Simulation summary

| compound | space group | functional | plasma frequency [eV] | rms Fermi velocity ⟨v_F²⟩^(1/2) [×10⁵ m/s] | bulk resistivity × electron mean free path [×10⁻¹⁶ Ω m²] | minimum plasma energy ħω_p [eV] | largest principal value of ωp [eV] | resistivity scaling figure of merit ρλ for the best axis [×10⁻¹⁶ Ω m²] |
|---|---|---|---|---|---|---|---|---|
| monoclinic InPt2Sr2 | C2/c | r²SCAN | 2.35 | 3.77 | 39.0 | 1.97 | 2.84 | 30.8 |